PbGeSi3 (Imm2, No. 44) by DFT-LDA (remark: doubtful: it includes the strain energy of another functional's geometry) → formation energy from the elements 0.22 eV per atom
Te4O9 (R-3, No. 148) by DFT (PBEsol) (remark: doubtful: it includes the strain energy of another functional's geometry) → formation energy from the elements -0.81 eV per atom
Cs5CuSb2 (R-3m) by DFT-LDA (remark: doubtful: it includes the strain energy of another functional's geometry) → formation energy from the elements -0.40 eV per atom
HfTi3N (Amm2) by HSE06 hybrid DFT (remark: doubtful: it includes the strain energy of another functional's geometry) → formation energy from the elements -0.79 eV per atom